* antipolar orthorhombic (Pbca) Hf0.25Zr0.75O2 with La on 6.25% of the cation sites and compensating vacancies on 1.56% of the O sites, stress-free, one quasi-random Zr23Hf7La2O63 cell: r²SCAN+rVV10 Bader charge of La (average) 2.14 e, Bader charge of Zr (average) 2.68 e, Bader charge of Hf (average) 2.72 e, Bader charge of O (average) -1.35 e